cubic cobalt metal (Co) (space group Fm3̄m), A-step kink (close-packed edge, square microfacet) on (111) terraces, unreconstructed, from the vicinal (9 7 13) surface with kinks 6.1 Å apart and terraces 8.2 Å wide by RPBE on rescaled PBEsol geometries (remark: the same calculation in r2SCAN+rVV10 missed its lab check) -> kink energy 148 meV, estimated mean separation of thermally excited kinks (25 °C, independent-kink approximation) 40 nm, estimated mean separation of thermally excited kinks (200 °C, independent-kink approximation) 4.9 nm, estimated mean separation of thermally excited kinks (400 °C, independent-kink approximation) 1.8 nm